Cs4Mo3Re2O18 in C2/c, No. 15 by DFT-r2SCAN => electronic part of the relative permittivity (εel) 2.73, minimum optical phonon frequency at q = 0 20 1/cm, highest Γ-point phonon frequency including LO–TO splitting 1000 1/cm
LiScIn2Cl6 in Fm-3m by r²SCAN+rVV10 => net magnetization 0.00 μB per atom